Calculated properties

Bi2Cl5F in I4/mmm was studied in PBEsol, where its bulk modulus equals 40 GPa.
Within SevenNet-l3i5 (machine-learned potential), HfZrCo2Ni2Si4 in C2/m is found to have a bulk modulus of 191 GPa.
Cd3ZnSe2Te2 in Cmm2 was studied in PBEsol, where its bulk modulus equals 49 GPa.
Cs3P2Br7Cl2 in Cm was studied in SevenNet-0 (machine-learned potential), where its bulk modulus equals 8 GPa.
Ti4Ta2NbVSi8 in Cmmm was studied in PBE, where its bulk modulus equals 150 GPa.
LaTeO in Cmce was studied in MACE-MPA-0 (machine-learned potential), where its bulk modulus equals 63 GPa.
Pb3CdSeSTe2 in P1 was studied in PET-OMAD-S (machine-learned potential), where its bulk modulus equals 48 GPa.
ScAlGa2O6 in R3 was studied in MACE-MPA-0 (machine-learned potential), where its bulk modulus equals 191 GPa.
Within PBEsol, Cs3Ba in Fm-3m is found to have a bulk modulus of 3 GPa.
ordered Si0.25Ge0.75 in P-4m2 was studied in PBE, where its bulk modulus equals 67 GPa.
Within PET-OMAD-S (machine-learned potential), Ta2Nb4N3 in C2/m is found to have a bulk modulus of 243 GPa.
Within PET-OMat-S (machine-learned potential), Hf3ZrPt4Ge4 in P-43m is found to have a bulk modulus of 145 GPa.
LaSi2TaO8 in I-4m2 was studied in r2SCAN+D3(BJ)-ATM, where its bulk modulus equals 202 GPa.
ZrMoTe8 in P422 was studied in PET-OMat-S (machine-learned potential), where its bulk modulus equals 26 GPa.
PbSnSTe in R3m was studied in PBE, where its bulk modulus equals 34 GPa.
As measured, CdS (hexagonal, P63mc) has a bulk modulus of 59 GPa (polycrystal, 293 K). rock-salt CdS in Fm-3m was studied in PBEsol, where its bulk modulus equals 84 GPa.